Formula & Space group & Case & Theory & D(E) averaged from about 0.4 eV below to about 0.4 eV above E$_{F}$ [states/eV per atom] \\
\hline
Ta14WMo & P4/mmm & neutral H interstitial, 32-atom cell & PBEsol & 1.113 \\
MoPt12In3 & P4/mmm & - & rVV10 & 0.671 \\
trigonal Pt$_{2}$Cu & P3m1, trigonal & - & LDA & 0.819 \\
tetragonal Rh$_{4}$Ni & I4/m, tetragonal & neutral Ni antisite on the Rh site, 30-atom supercell & BEEF-vdW & 1.613 \\